## gas-phase reaction MoO(OiPr)4 → MoO(OH)(OiPr)3 + propene
r²SCAN-D4//PBE0-D3(BJ) results
remark: not checked against measurements
reaction enthalpy at 298 K: 78.3 kJ/mol

## gas-phase reaction SeH(NiPr2) → SeH2 + iPrN=CMe2
CCSD(T)//PBE0-D3(BJ) results
remark: not checked against measurements
reaction enthalpy at 298 K: -12.9 kJ/mol

## gas-phase oxidative addition Ru(CH3)Cp(CO) + SiH2Cl2 → Ru(SiH2Cl)(CH3)CpCl(CO)
r²SCAN-D4//ωB97X-D3(BJ) results
remark: the same calculation in ωB97M-V missed its lab check on transition metals' reaction enthalpies; the bond is only partly broken in the product
reaction enthalpy at 298 K: -103.0 kJ/mol

## the gas-phase oxidative addition NiCl2 + H2O → NiH(OH)Cl2
r²SCAN-D4//ωB97X-D3(BJ) results
remark: the same calculation in ωB97M-V missed its lab check on transition metals' reaction enthalpies; spin-contaminated; a species has a lower, rearranged form
reaction enthalpy at 298 K: 207.7 kJ/mol

## TiCl4 + SiH2Cl2 → TiHCl3 + SiHCl3 (gas-phase ligand exchange)
PW6B95-D3(BJ)//ωB97X-D3(BJ) results
remark: not checked against measurements
reaction enthalpy at 298 K: 79.7 kJ/mol

## the gas-phase reaction cyclo[C(CCH)CHCHCHCHCH] → cyclo[C(CCH)CHCCCHCH] + H2
ωB97M(2)//PBE0-D3(BJ) results
remark: not checked against measurements
reaction enthalpy at 298 K: 399.6 kJ/mol

## gas-phase reaction Ti(NMe2)4 + H2S → Ti(NMe2)3(SH) + HNMe2
PBE0-D3(BJ) results
remark: not checked against measurements
reaction enthalpy at 298 K: -39.6 kJ/mol
reaction entropy at 298 K and 1 bar: 25 J/(mol K)

## gas-phase reaction Al(N(CH3)2)(C2H5)2 → Al(C2H5)2 + N(CH3)2
optB88-vdW//PBE0-D3(BJ) results
remark: not checked against measurements
reaction enthalpy at 298 K: 371.9 kJ/mol

## gas-phase reaction Sb(OEt)3 → SbH(OEt)2 + MeCHO
ωB97M(2)//PBE0-D3(BJ) results
remark: not checked against measurements
reaction enthalpy at 298 K: 121.0 kJ/mol

## gas-phase reaction ZnF2 + H2S → ZnF(SH) + HF
ωB97M(2)//PBE0-D3(BJ) results
remark: not checked against measurements
reaction enthalpy at 298 K: -33.1 kJ/mol

## CuCl + Al(C2H5)3 → Cu(C2H5) + Al(C2H5)2Cl (gas-phase ligand exchange)
CCSD(T)//ωB97X-D3(BJ) results
remark: not checked against measurements
reaction enthalpy at 298 K: -37.9 kJ/mol

## gas-phase reaction HfCpCl3 + cyclo[NHSiH2NHSiH2] → Hf(NHSiH2NHSiH2Cl)CpCl2, second reactant: a molecular model of a silazane ring of two Si; surface modeled: silicon nitride
r²SCAN-D4//ωB97X-D3(BJ) results
remark: not checked against measurements; the new group bends back onto the metal, which a surface may not allow; a structure keeps a stray imaginary mode
reaction enthalpy at 298 K: -77.1 kJ/mol